hybrid DFT (HSE06) run on orthorhombic ordered RbCuS₀.₅Te₀.₅ [Amm2, #38], -1.5% strain applied along the [010] axis finished: maximum distance from Te to its first-shell neighbors = 2.453 angstrom
HSE06+D3 run on orthorhombic C₂N₂Te [Cmce, #64], pressure: 4.5 GPa finished: maximum distance from Te to its first-shell neighbors = 2.073 angstrom, relative volume change = -22.34 %
DFT (r2SCAN) run on monoclinic Sc₄SbTe₄ [C2/m, #12], +2% strain applied along the [001] axis finished: maximum distance from Te to its first-shell neighbors = 2.983 angstrom, mean transverse strain ε_trans = -0.472 %
r²SCAN+D3(BJ) run on monoclinic Sb₂STe₂ [Cm, #8], pressure: 6 GPa finished: maximum distance from Te to its first-shell neighbors = 3.156 angstrom, relative volume change = -14.67 %
hybrid DFT (HSE06) run on Cu3AgGa2Al2Te8 [C2], -0.8% biaxial strain in the (001) plane finished: maximum distance from Te to its first-shell neighbors = 2.741 angstrom, lattice strain perpendicular to the (001) planes = 0.719 %
HSE06+D3 run on triclinic C₈H₈O₂Te₂ [P-1, #2], (001) biaxial strain, ε = +1% finished: maximum distance from Te to its first-shell neighbors = 2.123 angstrom
hybrid DFT (HSE06) run on orthorhombic ordered Zn₀.₇₅Hg₀.₂₅S₀.₇₅Te₀.₁₂₅Se₀.₁₂₅ [Imm2, #44], (001) biaxial strain, ε = -1.6% finished: maximum distance from Te to its first-shell neighbors = 2.591 angstrom, lattice strain perpendicular to the (001) planes = 1.953 %
DFT (r2SCAN) run on orthorhombic ordered Zn₀.₆Hg₀.₄S₀.₈Te₀.₂ [Imm2, #44], (001) biaxial strain, ε = -1.6% finished: maximum distance from Te to its first-shell neighbors = 2.781 angstrom, lattice strain perpendicular to the (001) planes = 2.109 %
HSE06+D3 run on orthorhombic In₂Te₃ [Cmc2₁, #36], (001) biaxial strain, ε = -0.5% finished: maximum distance from Te to its first-shell neighbors = 3.058 angstrom
hybrid DFT (HSE06) run on monoclinic Ag₂CdSiSe₃Te [Cm, #8], pressure: 1 GPa finished: maximum distance from Te to its first-shell neighbors = 2.813 angstrom, relative volume change = -1.996 %
DFT (r2SCAN) run on orthorhombic Cu₂CdGeSe₂Te₂ [Fmm2, #42] finished: maximum distance from Te to its first-shell neighbors = 2.811 angstrom
DFT (r2SCAN) run on orthorhombic AgTeS₂ [Pmn2₁, #31], pressure: 3 GPa finished: maximum distance from Te to its first-shell neighbors = 2.374 angstrom, relative volume change = -8.498 %